Mg3Hg2O5 (I4/mmm) / r²SCAN / density 7.755 g/cm³ / mean distance to the nearest neighbour 2.105 Å / lattice constant a 3.175 Å / lattice constant c 23.54 Å / mean distance from the Hg site to its 6 nearest neighbours 2.430 Å
LiYSn2 (I4/mmm) / r²SCAN / density 5.761 g/cm³ / mean distance to the nearest neighbour 3.222 Å / lattice constant a 4.627 Å / lattice constant c 8.973 Å / mean distance from the Li site to its 12 nearest neighbours 3.239 Å
Mo2MnS2Se4 (P3m1) / r2SCAN+rVV10 (remark: not the ground state) / density 5.660 g/cm³ / mean distance to the nearest neighbour 2.475 Å / lattice constant a 3.304 Å / lattice constant c 19.46 Å / mean distance from the Mn site to its 6 nearest neighbours 2.373 Å
YAuIn (P-62m) / r²SCAN / density 9.722 g/cm³ / mean distance to the nearest neighbour 2.925 Å / lattice constant a 7.674 Å / lattice constant c 4.026 Å / mean distance from the Au site to its first shell of neighbours 2.969 Å; vs experiment: a = 7.684, c = 3.909 Å (Fe2P type, sample contained a second phase, X-ray powder diffraction)
NaAuF2 (R-3m) / GGA-PBEsol / density 7.203 g/cm³ / mean distance to the nearest neighbour 2.076 Å / mean distance from Au to its 2 nearest neighbours 2.022 Å
Pt2Cl5F3 (Cm) / GGA-PBEsol / density 5.454 g/cm³ / mean distance to the nearest neighbour 2.125 Å / lattice constant a 9.634 Å / lattice constant b 7.667 Å / lattice constant c 6.966 Å / β of the conventional cell 132.4 °
Mg3Cd2Se5 (R-3m) / r²SCAN / density 5.338 g/cm³ / mean distance to the nearest neighbour 2.767 Å / lattice constant a 3.934 Å / lattice constant c 48.22 Å / mean distance from the Cd site to its 6 nearest neighbours 2.827 Å
In2GeS (I-42d) / r²SCAN / density 4.991 g/cm³ / mean distance to the nearest neighbour 2.611 Å / lattice constant a 6.010 Å / lattice constant c 12.32 Å / mean distance from Ge to its 4 nearest neighbours 2.597 Å